MACE-MPA-0 (machine-learned potential) run on intermetallic Ru2NiAl3 (P4/mmm, #123), +0.8% uniaxial deformation along [001] finished: atomic volume = 13 Å^3/atom
r2SCAN meta-GGA run on C4H7BrINTe2 (Cc), at 3 GPa finished: atomic volume = 14 Å^3/atom
PET-OMat-S (machine-learned potential) run on intermetallic Fe5CoPd2Ni2 (P4/mmm, #123) finished: atomic volume = 12 Å^3/atom
DFT (PBEsol) run on intermetallic TiNbMo5 (Fmm2, #42), +1% uniaxial deformation along [010] finished: atomic volume = 16 Å^3/atom